Computed values

| Formula | Space group | Case | Theory | Remark | γ_surf [J/m²] |
|---|---|---|---|---|---|
| BiCaS₂Cl | C2/m, monoclinic | (100)-oriented surface, thickness t = 19.7 Å | DFT-r2SCAN | - | 0.39 |
| Cu₂AgNi | I4/mmm, tetragonal | (100)-oriented surface, thickness t = 7.5 Å | DFT (LDA) | doubtful: it includes the strain energy of another functional's geometry | 1.88 |
| Pd₄RuTi₃ | P4/mmm, tetragonal | (110)-oriented surface, thickness t = 6.7 Å | PET-OMAD-S (machine-learned potential) | - | 1.78 |
| IrSbS | Pca2₁, orthorhombic | (100)-oriented surface, thickness t = 12.1 Å | DFT-r2SCAN | - | 1.28 |